Simulation summary

We ran r2SCAN molecular dynamics on one impact of a neutral 25 eV Ar atom on Si(111) bearing one H on each top Si atom, 7.8 per nm² of these then exchanged for F (normal incidence at 0 K, aimed 0.1 Å off the highest Si, the path missing an F 1.6 Å above the top by 0.10 Å and a top-level Si by 0.10 Å, z measured downward from the host's highest atom, negative above it) (remark: one trajectory, not a mean) and found that its projectile kinetic energy at 1.2 fs is 25.00 eV, its projectile kinetic energy at 7.1 fs is 24.85 eV, its projectile kinetic energy at 13 fs is 22.89 eV, its projectile kinetic energy at 20.5 fs is 9.44 eV, its projectile kinetic energy at 21.9 fs is 6.63 eV and its projectile kinetic energy at 51.2 fs is 0.50 eV.